Calculated properties

Compound  Space group  System  Functional  Remark  Result
bare Cu(111)  -  Br atom (in BrGa; bonded to Ga) of reacted GaBr3 (split into BrGa (on Cu) and 2 × Br (on Cu)), coverage 1.14 per nm²  r2SCAN on r2SCAN+rVV10 geometries  other products may be lower; a charge-transfer final state, so the main line may lie higher  Q_Bader of Br (final state, incl. core-hole charge) 0.08 e; ΔN_Bader of the adsorbate (core-hole state minus ground state, overestimates charge transfer) 0.84
TiAl3  I4/mmm  V_Al–Br complex, energetically preferred site on the aluminum sublattice, bromine adjacent to 4 Ti and 8 Al  DFT (r2SCAN)  -  QTAIM atomic charge q(Br) -1.02 e; Br Bader volume 21.0 Å3